With LC-ωPBE, we obtain for a •Si≡O_3 centre near the Si(001)/SiO2 interface (model 3) (3.6 Å into the amorphous SiO2 from interface 2, total charge 0, reaction: Si• + H2S → Si-SH + H) (remark: one path at one site in one model; not checked against measurements) an E_IS − E(DB⁰) − E(H2S, gas) of 0.14 eV, a ΔE_TS vs. DB⁰ + H2S(g) of 0.40 eV and a final-state energy relative to the isolated neutral dangling bond and gas-phase H2S of 0.15 eV. With r2SCAN, we obtain for a Si dangling bond with three O back bonds near the interface of SiO2 on 4H-SiC{0001} polar faces (4.6 Å into the amorphous SiO2 from interface 1, the Si face, (0001), of 4H-SiC against SiO2, total charge 0, reaction: Si• + H2S → Si-SH + H) (remark: one path at one site in one model; not checked against measurements) an E_IS − E(DB⁰) − E(H2S, gas) of 0.06 eV, a ΔE_TS vs. DB⁰ + H2S(g) of 0.35 eV and a final-state energy relative to the isolated neutral dangling bond and gas-phase H2S of 0.30 eV. Calculations on a Si dangling bond (backed by three O) near the interface of SiO2 on Si0.75Ge0.25(001) strained to Si (3.6 Å into the amorphous SiO2 from interface 2, total charge 0, reaction: Si• + H2S → Si-SH + H) with RPBE (remark: one path at one site in one model; not checked against measurements) yield an E_IS − E(DB⁰) − E(H2S, gas) of 0.37 eV and a final-state energy relative to the isolated neutral dangling bond and gas-phase H2S of 0.64 eV.